Calculated properties

monoclinic manganese gallium iridium oxide (MnGaIrO6) (C2/c) by r2SCAN+U → elastic constant (C11) 275 GPa, elastic constant (C12) 121 GPa, elastic constant (C13) 98.3 GPa, elastic constant (C22) 367 GPa, elastic constant (C23) 110 GPa, elastic constant (C33) 208 GPa
CaAg2F8 (P4/mcc) by r2SCAN → elastic constant (C11) 47.6 GPa, elastic constant (C12) 4.9 GPa, elastic constant (C13) 19.6 GPa, elastic constant (C33) 71.8 GPa, elastic constant (C44) 17.9 GPa, elastic constant (C66) 18.4 GPa
monoclinic La6As5Te (C2/m) by r2SCAN+rVV10 → elastic constant (C11) 123 GPa, elastic constant (C12) 36.7 GPa, elastic constant (C13) 50.9 GPa, elastic constant (C22) 124 GPa, elastic constant (C23) 50.8 GPa, elastic constant (C33) 110 GPa
orthorhombic intermetallic MgInGa (Amm2) by r2SCAN → elastic constant (C44) 6.9 GPa, elastic constant (C55) 13.1 GPa, elastic constant (C66) 11.3 GPa
triclinic CaNiP2O7 (P-1) by r2SCAN+U → elastic constant (C24) 2.1 GPa, elastic constant (C25) -4.4 GPa, elastic constant (C26) 15.1 GPa, elastic constant (C34) 9.0 GPa, elastic constant (C35) 6.0 GPa, elastic constant (C36) -2.9 GPa
monoclinic calcium gallium germanide (Ca3Ga4Ge4) (C2/m) by r2SCAN → elastic constant (C46) -5.3 GPa
Sc3IrB7 (Cmcm) by r2SCAN → elastic constant (C11) 451 GPa, elastic constant (C12) 88.8 GPa, elastic constant (C13) 94.4 GPa, elastic constant (C22) 402 GPa, elastic constant (C23) 89.2 GPa, elastic constant (C33) 478 GPa
YPdPtIn (P-6m2) by r2SCAN → elastic constant (C11) 181 GPa, elastic constant (C12) 111 GPa, elastic constant (C13) 88.0 GPa, elastic constant (C33) 163 GPa, elastic constant (C44) 38.1 GPa
RhZn2In (I-4m2) by r2SCAN → elastic constant (C11) 176 GPa, elastic constant (C12) 142 GPa, elastic constant (C13) 88.8 GPa, elastic constant (C33) 217 GPa, elastic constant (C44) 68.8 GPa, elastic constant (C66) 83.6 GPa
triclinic barium titanium oxide (Ba4Ti11O26) (P1) by r2SCAN → elastic constant (C24) 7.8 GPa, elastic constant (C25) -0.3 GPa, elastic constant (C26) 0.1 GPa, elastic constant (C34) 9.2 GPa, elastic constant (C35) 0.4 GPa, elastic constant (C36) 0.2 GPa
monoclinic intermetallic Ca8Ir2Ga (C2/m) by r2SCAN (remark: elastically unstable) → elastic constant (C44) 12.0 GPa, elastic constant (C55) 17.6 GPa, elastic constant (C66) -1.0 GPa, elastic constant (C15) -3.7 GPa, elastic constant (C25) -1.6 GPa, elastic constant (C35) 0.1 GPa
Y2Ni (C2/m) by r2SCAN → elastic constant (C44) 29.4 GPa, elastic constant (C55) 26.9 GPa, elastic constant (C66) 29.0 GPa, elastic constant (C15) -2.0 GPa, elastic constant (C25) 0.0 GPa, elastic constant (C35) 7.4 GPa
monoclinic EuB2S4 (P21/c) by r2SCAN → elastic constant (C11) 91.3 GPa, elastic constant (C12) 33.5 GPa, elastic constant (C13) 31.1 GPa, elastic constant (C22) 111 GPa, elastic constant (C23) 31.1 GPa, elastic constant (C33) 92.5 GPa
SrAg4Al4 (I4/m) by r2SCAN → elastic constant (C16) 7.2 GPa
CuS2O6F2 (P-1) by r2SCAN+rVV10 → elastic constant (C44) 16.6 GPa, elastic constant (C55) 14.7 GPa, elastic constant (C66) 20.5 GPa, elastic constant (C14) 6.1 GPa, elastic constant (C15) -0.2 GPa, elastic constant (C16) -2.1 GPa
orthorhombic intermetallic YNi5Zn7 (Imm2) by r2SCAN → elastic constant (C44) 30.3 GPa, elastic constant (C55) 40.6 GPa, elastic constant (C66) 56.9 GPa